formula, case, theory, remark, activation energy for reaction out of the adsorbed state from the Arrhenius equation at 250 °C [eV], log10(k/s⁻¹) from the adsorbed state at 250 °C, base-10 logarithm of the reverse rate coefficient in s⁻¹ at 250 °C, log10 of the fraction of impinging molecules that react at 250 °C
amorphous SiO2 surface with an OH density of 4.1 nm⁻², "reaction O-H* + Ru(EtCp)2 → O-Ru(EtCp)* + EtCpH (Ru(EtCp)2 = bis(ethylcyclopentadienyl)ruthenium) at a full inhibitor layer of trimethoxy(phenyl)silane (bound by SiPh(OMe)3 + H* → SiC8H11O2* + CH4O; 2.1 per nm²), in-plane cell area 1.45 nm², pressure of the gas 10 Pa", transition-state theory on rev-vdW-DF2//r2SCAN+rVV10, not checked against measurements; one patch of a glass that a learned potential made; the slab has a lower form; with estimated vibrations, 2.92, -17.0, 5.0, -30.4
amorphous Si3N4 with 4.3 NH2 and 4.3 NH per nm², "reaction N-H* + HfCp(NMe2)3 → N-Hf(C5H5)(NMe2)2* + HNMe2 (HfCp(NMe2)3 = (cyclopentadienyl)tris(dimethylamido)hafnium) at a full inhibitor layer of benzotriazole (bound by benzotriazole + NH2* → C6H4N3* + NH3; 3.4 per nm²), less one molecule per cell,, 1.16 nm² cell, gas at 10 Pa", transition-state theory on ωB97M-V//r2SCAN+rVV10, not checked against measurements; its edge-sharing tetrahedra may be unusually reactive; one patch of a glass that a learned potential made; the slab has a lower form; with estimated vibrations, 1.61, -6.5, 8.3, -15.1